Simulation summary

Q: What does RPBE at r2SCAN's lattice give for the complex formed by a Be dopant on an In site and a P antisite on the In site (BeIn–PIn) in InP (defect charge -1, Cs point symmetry) (remark: further local modes may be missing; the cell may be too small)?
A: The mean distance from Be to 4 P neighbours (for the defect's Be, 64-site cell, one k-point) is 2.219 Å and the mean distance from P to 3 P neighbours (for the defect's P, 64-site cell, one k-point) is 2.346 Å.